DFT results

With optB88-vdW//rev-vdW-DF2, we obtain for the reaction Ni(EtCp)2(g) + 4 SiH2I2(g) → NiSi2(s) + 2 cyclo[C(CHCH3)CHCHCHCH](g) + 2 SiI4(g) + 5 H2(g) (remark: this method missed its lab check, putting depositions too far uphill) a reaction energy (electronic) of 0.25 eV, a reaction free energy at 200 °C with each gas at 1 bar of -2.16 eV, a reaction free energy at 300 °C with each gas at 1 bar of -2.57 eV and a reaction free energy at 400 °C with each gas at 1 bar of -3.00 eV. With r2SCAN+rVV10//rev-vdW-DF2, we obtain for the reaction of W(CH3)6 gas with 3 N2H4 gas to form solid tungsten, 6 HCN(g) and 12 H2(g) (remark: this method missed its lab check, putting depositions too far uphill) a reaction energy (electronic) of 7.87 eV, a reaction free energy at 200 °C with each gas at 1 bar of -3.51 eV, a reaction free energy at 300 °C with each gas at 1 bar of -5.32 eV and a reaction free energy at 400 °C with each gas at 1 bar of -7.16 eV. Calculations on the reaction 5 MoH2Cp2(g) + 3/2 Si2Cl6(g) + 29/2 H2(g) → Mo5Si3(s) + 5 CpH(g) + 25/2 C2H4(g) + 9 HCl(g) with r2SCAN+rVV10//rev-vdW-DF2 (remark: this method missed its lab check, putting depositions too far uphill) yield a reaction energy (electronic) of 4.19 eV, a reaction free energy at 200 °C with each gas at 1 bar of -0.49 eV, a reaction free energy at 300 °C with each gas at 1 bar of -1.83 eV and a reaction free energy at 400 °C with each gas at 1 bar of -3.09 eV. With RPBE//rev-vdW-DF2, we obtain for the reaction 11/3 Ni2Al3(s) + Ni(tmeda)Cl2(g) → 2/3 AlCl3(s) + 25/3 NiAl(s) + 2 AlN(s) + 2 C(s) + 4 CH4(g) (tmeda: tetramethylethylenediamine) (remark: this method missed its lab check, putting depositions too far uphill) a reaction energy (electronic) of -9.16 eV, a reaction free energy at 200 °C with each gas at 1 bar of -11.55 eV, a reaction free energy at 300 °C with each gas at 1 bar of -11.96 eV and a reaction free energy at 400 °C with each gas at 1 bar of -12.36 eV. With optB88-vdW//rev-vdW-DF2, we obtain for the reaction Rh(acac)(CO)2(g) + 3 HCOOH(g) → Rh(s) + 10 CO(g) + 13/2 H2(g) (acac: acetylacetonate) (remark: this method missed its lab check, putting depositions too far uphill) a reaction energy (electronic) of 11.25 eV, a reaction free energy at 200 °C with each gas at 1 bar of 1.09 eV, a reaction free energy at 300 °C with each gas at 1 bar of -0.64 eV and a reaction free energy at 400 °C with each gas at 1 bar of -2.38 eV. With r2SCAN+rVV10//rev-vdW-DF2, we obtain for the reaction Co(acac)3(g) + 4 SiH3Cl(g) → CoSi2(s) + 3 CH3CCH(g) + 2 SiCl2(g) + 6 CO(g) + 21/2 H2(g) (acac: acetylacetonate) (remark: this method missed its lab check, putting depositions too far uphill) a reaction energy (electronic) of 18.37 eV, a reaction free energy at 200 °C with each gas at 1 bar of 5.10 eV, a reaction free energy at 300 °C with each gas at 1 bar of 2.74 eV and a reaction free energy at 400 °C with each gas at 1 bar of 0.38 eV. With optB88-vdW//rev-vdW-DF2, we obtain for the reaction 5 Ti(N(CH3)2)4(g) + 4 SiHCl3(g) → Ti5Si4(s) + 20 CH3NCH2(g) + 6 H2(g) + 12 HCl(g) (remark: this method missed its lab check, putting depositions too far uphill) a reaction energy (electronic) of 36.30 eV, a reaction free energy at 200 °C with each gas at 1 bar of 13.40 eV, a reaction free energy at 300 °C with each gas at 1 bar of 9.34 eV and a reaction free energy at 400 °C with each gas at 1 bar of 5.27 eV. Calculations on the reaction Ru(hfac)2(CO)2(g) + 3/2 CH3OH(g) → Ru(s) + 4 CF3CHO(g) + C2H4(g) + 7/2 CO(g) (hfac: hexafluoroacetylacetonate) with optB88-vdW//rev-vdW-DF2 (remark: this method missed its lab check, putting depositions too far uphill) yield a reaction energy (electronic) of 6.32 eV, a reaction free energy at 200 °C with each gas at 1 bar of 0.64 eV, a reaction free energy at 300 °C with each gas at 1 bar of -0.43 eV and a reaction free energy at 400 °C with each gas at 1 bar of -1.47 eV. With RPBE//rev-vdW-DF2, we obtain for the reaction of Mo(CH2CHCHCH2)3(g) with 3 H2(g) to give Mo(s) and 6 C2H4(g) (remark: this method missed its lab check, putting depositions too far uphill) a reaction energy (electronic) of -1.33 eV, a reaction free energy at 200 °C with each gas at 1 bar of -3.35 eV, a reaction free energy at 300 °C with each gas at 1 bar of -3.82 eV and a reaction free energy at 400 °C with each gas at 1 bar of -4.27 eV. With RPBE//rev-vdW-DF2, we obtain for the reaction HfCpCl3(g) → 1/4 HfC(s) + 7/2 C(s) + 3/4 HfCl4(g) + 5/4 CH4(g) (remark: this method missed its lab check, putting depositions too far uphill) a reaction energy (electronic) of -1.06 eV, a reaction free energy at 200 °C with each gas at 1 bar of -1.62 eV, a reaction free energy at 300 °C with each gas at 1 bar of -1.72 eV and a reaction free energy at 400 °C with each gas at 1 bar of -1.81 eV. Calculations on the reaction 1/2 [ScCl3]2(g) + 12 Al(CH3)2Cl(g) → Al3Sc(s) + 6 Al(CH3)Cl2(g) + 3 AlCl(g) + 18 CH3(g) with RPBE//rev-vdW-DF2 (remark: this method missed its lab check, putting depositions too far uphill) yield a reaction energy (electronic) of 35.59 eV, a reaction free energy at 200 °C with each gas at 1 bar of 25.00 eV, a reaction free energy at 300 °C with each gas at 1 bar of 23.15 eV and a reaction free energy at 400 °C with each gas at 1 bar of 21.31 eV. With optB88-vdW//rev-vdW-DF2, we obtain for the reaction MoH2Cp2(g) + 5 SiH2I2(g) → MoSi2(s) + 2 cyclo[CH(SiI3)CHCHCHCH](g) + SiI4(g) + 6 H2(g) (remark: this method missed its lab check, putting depositions too far uphill) a reaction energy (electronic) of -1.64 eV, a reaction free energy at 200 °C with each gas at 1 bar of -3.00 eV, a reaction free energy at 300 °C with each gas at 1 bar of -3.25 eV and a reaction free energy at 400 °C with each gas at 1 bar of -3.52 eV. Calculations on the reaction Cu(hfac)(vtms)(g) + 2 Al(C2H5)3(g) → CuAl(s) + Al(C2H5)2(hfac)(g) + vtms(g) + 2 C2H4(g) + 2 C2H6(g) (hfac: hexafluoroacetylacetonate, vtms: vinyltrimethylsilane, SiC5H12) with RPBE//rev-vdW-DF2 (remark: this method missed its lab check, putting depositions too far uphill) yield a reaction energy (electronic) of -2.31 eV, a reaction free energy at 200 °C with each gas at 1 bar of -4.17 eV, a reaction free energy at 300 °C with each gas at 1 bar of -4.53 eV and a reaction free energy at 400 °C with each gas at 1 bar of -4.89 eV. With rev-vdW-DF2, we obtain for the reaction Co(Me-amd)2(g) + 7 CH3CH2OH(g) → Co(s) + 7 CH3CHO(g) + 2 N2(g) + 8 CH4(g) (Me-amd: N,N'-dimethylacetamidinate) (remark: this method missed its lab check, putting depositions too far uphill) a reaction energy (electronic) of -1.10 eV, a reaction free energy at 200 °C with each gas at 1 bar of -8.35 eV, a reaction free energy at 300 °C with each gas at 1 bar of -9.60 eV and a reaction free energy at 400 °C with each gas at 1 bar of -10.85 eV. Calculations on the reaction 7/3 Ru(s) + Ru(hfac)2(CO)2(g) → 9 C(s) + 10/3 RuF3(g) + 3 CO2(g) + 2 HF(g) (hfac: hexafluoroacetylacetonate) with rev-vdW-DF2 (remark: this method missed its lab check, putting depositions too far uphill) yield a reaction energy (electronic) of 6.53 eV, a reaction free energy at 200 °C with each gas at 1 bar of -0.19 eV, a reaction free energy at 300 °C with each gas at 1 bar of -1.48 eV and a reaction free energy at 400 °C with each gas at 1 bar of -2.76 eV. Calculations on the reaction 1/2 [Cu(iPr-amd)]2(g) + 3 Al(C2H5)3(g) → CuAl2(s) + Al(iPr-amd)(C2H5)2(g) + 7/2 C2H4(g) + 7/2 C2H6(g) (iPr-amd: N,N'-diisopropylacetamidinate) with r2SCAN+rVV10//rev-vdW-DF2 (remark: this method missed its lab check, putting depositions too far uphill) yield a reaction energy (electronic) of -2.18 eV, a reaction free energy at 200 °C with each gas at 1 bar of -4.92 eV, a reaction free energy at 300 °C with each gas at 1 bar of -5.46 eV and a reaction free energy at 400 °C with each gas at 1 bar of -5.98 eV.